{"formula": "CaSi", "sg": "Cmcm", "case": "0.2 at.% excess Si", "xc": "PBEsol + dilute-defect thermodynamics", "remark": "the same calculation in r2SCAN missed its lab check on diffusion in compounds; a lower path may exist", "effective activation energy at 300 °C of diffusion by the Si vacancy, formation plus migration (along b) [eV]": 6.05, "effective activation energy at 300 °C of diffusion by the Ca antisite-vacancy pair, formation plus migration (along b) [eV]": 9.90, "effective activation energy at 300 °C of diffusion by the Si antisite-vacancy pair, formation plus migration (along b) [eV]": 1.33, "effective activation energy at 300 °C of diffusion by the divacancy, formation plus migration (along b) [eV]": 4.90, "effective activation energy at 300 °C of diffusion by the Ca interstitial, formation plus migration (along b) [eV]": 5.95, "effective activation energy at 300 °C of diffusion by the Si interstitial, formation plus migration (along b) [eV]": 1.80}
{"formula": "TaSi2", "sg": "P6222", "case": "0.2 at.% excess Si", "xc": "PBEsol + dilute-defect thermodynamics", "remark": "the same calculation in r2SCAN missed its lab check on diffusion in compounds", "effective activation energy at 300 °C of diffusion by the Si vacancy, formation plus migration (in the basal plane) [eV]": 3.63, "effective activation energy at 300 °C of diffusion by the Ta antisite-vacancy pair, formation plus migration (in the basal plane) [eV]": 10.27, "effective activation energy at 300 °C of diffusion by the Si interstitial, formation plus migration (in the basal plane) [eV]": 3.67}